r2SCAN gives Na2ZnPbSn4 [Cc, No. 9] a lattice thermal conductivity along the most conductive direction at 300 K (BTE, r2SCAN) of 0.81 W/m·K.
r2SCAN gives the (0001) facet of ScCuZnAsP [P3m1, No. 156] a surface energy per unit area of 0.8 J/m^2.
r2SCAN predicts that the (11-22) facet of YAlSi [P-6m2, No. 187] has a surface energy per unit area of 1.1 J/m^2.
r2SCAN predicts that FeIn2SnO6 [R3, No. 146] has an atomic volume of 12 Å^3/atom.
r2SCAN0 predicts that Rb2PbF6 [P-3m1] has a magnetic moment per atom of 0.0 μB per atom.
r2SCAN+U predicts that ordered Lu2Hf0.5Ti1.5O7 [Cm, No. 8] has a formation energy of -3.7 eV atom⁻¹.
r2SCAN gives SnAs (tin arsenide) [C2/m, No. 12] a G-modulus of 17 GPa and a Young's modulus (Y) of 42 GPa.
r2SCAN+U gives FeAl2(PO4)3 [R-3c, No. 167] (remark: the magnetic order is undecided) a magnetic moment per atom of 0.3 μB per atom.
r2SCAN predicts that Ti4GeB4N [P-6m2] has an electrical resistivity at 300 K of 63 μΩ-cm.
r2SCAN+rVV10 predicts that the (110) facet of YRhTe [F-43m, No. 216] has an ionization energy of 3.4 eV.
r2SCANh predicts that ordered Cd0.5Zn0.5SiP2 [I-4, No. 82] (remark: without LO-TO splitting) has a top zone-centre optical mode of 496 cm^-1.
r2SCAN gives CaPtGa [Pnma, No. 62] a bulk elastic modulus of 92 GPa.
r2SCAN+rVV10 predicts that LiSnBi2Sb [R-3m, No. 166] has a magnetic moment per atom of 0.0 μB per atom.
r2SCAN predicts that Mg4TiN4 [P-1, No. 2] has a bulk elastic modulus of 132 GPa.
r2SCAN+U predicts that BaCu2Ge2O7 [Pnma, No. 62] has a formation energy of -1.9 eV atom⁻¹.
HSE06, on the structure from r2SCAN, of the electrons alone, at long wavelengths gives KRuO3 [P63/mmc, No. 194] an index of refraction of 3.014 and an optical birefringence of 0.166.
r2SCAN+rVV10 gives AgCu2TaS4 [P-42m, No. 111] an atomic volume of 22 Å^3/atom.
r2SCAN+rVV10 predicts that HfSeS2 [P21/m, No. 11] has a bulk elastic modulus of 44 GPa.
r2SCAN+rVV10 predicts that CaHf3S6 [R-3] has a magnetic moment per atom of 0.0 μB per atom.
r2SCAN gives CuAlO2 [I-4m2] a lattice thermal conductivity along the most conductive direction at 300 K (BTE, r2SCAN) of 27.94 W/m·K.
r2SCAN gives Ni2PdP [Cmcm] an atomic volume of 12 Å^3/atom.
r2SCAN gives Y2Ag7O2Br7Cl2 [I4/mmm, No. 139] a calculated minimum direct band gap of 2.91 eV.
r2SCAN+rVV10 predicts that ordered In0.5Al0.5As [R3m, No. 160] has a magnetic moment per atom of 0.0 μB per atom.
r2SCAN gives Re3H [P-31m, No. 162] a G-modulus of 224 GPa and a Young's modulus (Y) of 561 GPa.